DFT results

Task: estimate the r²SCAN0 result for a neutral Hg interstitial in Hg8STe7 (Fmm2) (32-atom cell).
Answer: computed maximum bandgap in the neighbourhood of the Fermi energy 1.140 eV and computed energy gap between occupied and unoccupied states 1.140 eV

Task: estimate the HSE12 result for the (110) surface of AuSbTe (C2/c) (4.2 Å film).
Answer: computed band gap 1.3 eV

Q: What does vdW-DF2 give for a H$_\text{i}^{0}$ center in CaPtPb$_{2}$O$_{6}$ (No. 65) (30 atoms/cell)?
A: The average DOS within approximately ±0.4 eV of the Fermi level is 0.107 states/eV per atom.

Task: estimate the DFT (r2SCAN) result for Pd$_{2}$Au$_{3}$CuSn$_{6}$ (No. 164).
Answer: V/N 21 Å³/atom

Task: estimate the DFT (PBEsol) result for the (100) surface of Ba2ThS6 (P42/nmc) (8.2 Å film).
Answer: ionization energy 4.3 eV

Q: What does r²SCAN+D3(BJ) give for Cd substituting for Zn in CaRhZn (C2/m) (1 in 12)?
A: The average DOS within approximately ±0.4 eV of the Fermi level is 0.527 states/eV per atom.

Q: What does rVV10 give for Zr$_{3}$VS$_{8}$ (No. 166)?
A: The incompressibility is 38 GPa.

Task: estimate the SevenNet-l3i5 (machine-learned potential) result for a Ni$_\text{Mn}$ center (next to 6 Mn and 8 V) in V$_{2}$Mn$_{3}$Al (No. 123) (1 of 12 replaced).
Answer: substitutional energy 0.0 eV